[r²SCAN+DMFT at 600 K with a fixed double counting, paramagnetic, from the conductivity under 0.5 eV] cubic Al1 Cr1 Fe2 (No. 225): plasma energy of the conductivity under 0.5 eV by DMFT = 2.87 eV
[r²SCAN+DMFT at 600 K with a fixed double counting, paramagnetic, from the conductivity under 0.5 eV] trigonal Co8 H1 (No. 164): plasma energy of the conductivity under 0.5 eV by DMFT = 6.12 eV
[r²SCAN+DMFT at 600 K with a fixed double counting, paramagnetic, from the conductivity under 0.5 eV] B2 CoGa (No. 221): plasma energy of the conductivity under 0.5 eV by DMFT = 4.04 eV
[r²SCAN+DMFT at 600 K with a fixed double counting, paramagnetic, from the conductivity under 0.5 eV] tetragonal Co1 Ge1 La1 (No. 129): plasma energy of the conductivity under 0.5 eV by DMFT = 3.11 eV
[r²SCAN+DMFT at 600 K with no U on the anions, paramagnetic, from the conductivity under 0.5 eV] monoclinic In1 Ir1 O4 (No. 13), double counting: following, bands: r2scan, kelvin: 600, wavelength: 633: plasma energy of the conductivity under 0.5 eV by DMFT = 3.05 eV
[r²SCAN+DMFT at 600 K with no U on the anions, paramagnetic, from the conductivity under 0.5 eV] monoclinic Na2 Ni3 O5 (No. 12), double counting: following, bands: r2scan, kelvin: 600, wavelength: 633: plasma energy of the conductivity under 0.5 eV by DMFT = 1.99 eV
[r²SCAN+DMFT at 600 K with no U on the anions and a fixed double counting, paramagnetic, from the conductivity under 0.5 eV] monoclinic Co1 Se4 Ti2 (No. 12): plasma energy of the conductivity under 0.5 eV by DMFT = 2.53 eV
[r²SCAN+DMFT at 600 K with a fixed double counting, paramagnetic, from the conductivity under 0.5 eV] Mn2CoB2 (Cmmm): plasma energy of the conductivity under 0.5 eV by DMFT = 4.56 eV
[r²SCAN+DMFT at 600 K with a fixed double counting, paramagnetic, from the conductivity under 0.5 eV] hexagonal Co4 Ga1 Tb1 (No. 191): plasma energy of the conductivity under 0.5 eV by DMFT = 4.25 eV
[r²SCAN+DMFT at 600 K with a fixed double counting, paramagnetic, from the conductivity under 0.5 eV] La3Fe (Pnma), double counting: fixed, bands: r2scan, kelvin: 600, wavelength: 5000: plasma energy of the conductivity under 0.5 eV by DMFT = 3.58 eV
[r²SCAN+DMFT at 600 K with no U on the anions and a fixed double counting, paramagnetic, from the conductivity under 0.5 eV] monoclinic Co1 S4 V2 (No. 12): plasma energy of the conductivity under 0.5 eV by DMFT = 2.97 eV
[r²SCAN+DMFT at 600 K with a fixed double counting, paramagnetic, from the conductivity under 0.5 eV] orthorhombic C3 Cr1 Sc2 (No. 55), double counting: fixed, kelvin: 600, wavelength: 555: plasma energy of the conductivity under 0.5 eV by DMFT = 3.28 eV
[r²SCAN+DMFT at 600 K with no U on the anions and a fixed double counting, paramagnetic, from the conductivity under 0.5 eV] tetragonal Mn7 N2 Pd1 (No. 123): plasma energy of the conductivity under 0.5 eV by DMFT = 3.38 eV
[r²SCAN+DMFT at 600 K with no U on the anions, paramagnetic, from the conductivity under 0.5 eV] MgIrO4 (Cmmm), double counting: following, bands: r2scan, kelvin: 600, wavelength: 633: plasma energy of the conductivity under 0.5 eV by DMFT = 1.94 eV
[r²SCAN+DMFT at 600 K with a fixed double counting, paramagnetic, from the conductivity under 0.5 eV] tetragonal Hf1 Mn3 (No. 107), double counting: fixed, bands: r2scan, kelvin: 600, wavelength: 5000: plasma energy of the conductivity under 0.5 eV by DMFT = 4.43 eV
[r²SCAN+DMFT at 600 K with a fixed double counting, paramagnetic, from the conductivity under 0.5 eV] Ta2MnFe3 (P63/mmc): plasma energy of the conductivity under 0.5 eV by DMFT = 4.67 eV